missing O atom with 2 H atoms added, near the boundary of amorphous Al2O3 on amorphous InGa3Zn2O8, d_int = 5.2 Å (in a-Al2O3, from interface #1); HSE (remark: one site in one model; one charge is only metastable; this method missed its lab check); (+2/+1) charge transition level above the a-InGa3Zn2O8 VBM: 5.81 eV; (+2/0) charge transition level above the a-InGa3Zn2O8 VBM: 3.92 eV